Computed values

Calculations on TaMo₅Mn₂Ru₄ (space group I4mm) with DFT (r2SCAN) (remark: doubtful: the cell and its end members may not have kept one structure) yield a mixing energy relative to Ta₃MnRu₂ and Mo₃MnRu₂ in the P4/mmm structure of 114.5 meV/atom.